{"compound": "AuKI3", "space_group": "P2_1/c, No. 14", "method": "r2SCAN+rVV10", "formation energy relative to the convex hull [meV atom⁻¹]": 0.0, "cohesion energy [eV per atom]": 2.55, "volumetric mass density [g/cm^3]": 5.43, "formation energy with SOC [eV per atom]": -0.712}